DFT results

Compound  Symmetry  Method  Result
trigonal Ba6PtZn  No. 163  r2SCAN meta-GGA  nearest neighbours (Ba–Pt) 3.15 Å; nearest neighbours (Ba–Zn) 3.39 Å
monoclinic Y3IrGe3  No. 12  r2SCAN meta-GGA  permittivity at 633 nm (ε1) 5.9; permittivity at 633 nm (ε2) 12